First-principles data

When O vacancy with added H near the amorphous SiO2/amorphous InGaZnO4 interface (depth in a-InGaZnO4 = 0.7 Å, relative to interface 2) is calculated with HISS (remark: one site in one model; a lower structure may be missing; the passivant doesn't stay bonded at the defect; includes a wider rearrangement of the stack; its depth differs with its charge; not checked against measurements), the Eb(H) at EF = EV of a-InGaZnO4 (vs. free H atom, Eb > 0 means bound) is 5.98 eV and the binding energy of H relative to a free H atom (positive if bound), Fermi level at midgap of amorphous InGaZnO4 is 4.20 eV.